Calculated properties

According to DFT-HSE06, AgKSe (P4/nmm) has a lowest ω$_{opt}$(Γ) (< 0 if imaginary) of 50.59 1/cm.

At the DFT-r2SCAN level, Bi$_3$AuCu$_2$Ba$_6$ (Immm) shows a lowest ω$_{opt}$(Γ) (< 0 if imaginary) of 30.93 1/cm.

At the DFT-HSE06 level, TiAl3-type Pt$_3$Ta (fixed VPt$_3$ cell) shows a lowest ω$_{opt}$(Γ) (< 0 if imaginary) of 131.4 1/cm.

At the DFT-PBEsol level, AlGaNP (R3m) shows a lowest ω$_{opt}$(Γ) (< 0 if imaginary) of 68.41 1/cm.

At the DFT-HSE06 level, CuAgF$_6$ (P312) (+2.4% [11$\bar{2}$0]/[1$\bar{1}$00] shear strain) shows a lowest ω$_{opt}$(Γ) (< 0 if imaginary) of 143.1 1/cm.

According to DFT-r2SCAN, CuAu$_7$ (Fmmm) has a lowest ω$_{opt}$(Γ) (< 0 if imaginary) of 34.40 1/cm.

According to DFT-PBEsol, In$_4$BSb$_5$ (Imm2) ((001) biaxial strain, ε = -0.5%) has a lowest ω$_{opt}$(Γ) (< 0 if imaginary) of 31.43 1/cm.

According to DFT-PBEsol, In$_3$ZrHf$_2$Mg$_6$ (C2/m) (under 4 GPa) has a lowest ω$_{opt}$(Γ) (< 0 if imaginary) of 80.15 1/cm.

According to DFT (LDA), GaSc$_3$O (Pm$\bar{3}$m) (fixed Sc$_3$AlO cell) has a lowest ω$_{opt}$(Γ) (< 0 if imaginary) of 144.1 1/cm.

According to PET-OMAD-S+D3(BJ) (machine-learned potential), In$_5$P$_4$Sb (Cm) (uniaxial strain ε = +3% along [100]) has a lowest ω$_{opt}$(Γ) (< 0 if imaginary) of 39.46 1/cm.

According to PET-MAD-S 1.6 (machine-learned potential), In$_2$TaTi$_3$ (P$\bar{3}$m1) has a lowest ω$_{opt}$(Γ) (< 0 if imaginary) of 75.50 1/cm.

According to DFT-HSE06, AlLaTe$_2$ (Pm) has a lowest ω$_{opt}$(Γ) (< 0 if imaginary) of 76.73 1/cm.

According to DFT-HSE06, GaCuPd$_2$ (P4/mmm) has a lowest ω$_{opt}$(Γ) (< 0 if imaginary) of 107.9 1/cm.

At the DFT-PBEsol level, VTi$_3$C$_2$Si$_2$ (Pm) shows a lowest ω$_{opt}$(Γ) (< 0 if imaginary) of 191.9 1/cm, a λ of 0.369 and an electron mean free path (EMFP) at 300 K of 5.877 nm.

At the DFT-HSE06 level, rock-salt HfC (Fm-3m) (+1.5% uniaxial strain along [110]) shows a lowest ω$_{opt}$(Γ) (< 0 if imaginary) of 397.5 1/cm.

At the DFT-PBEsol level, HgMgS$_2$ (R$\bar{3}$m) shows a lowest ω$_{opt}$(Γ) (< 0 if imaginary) of 83.39 1/cm.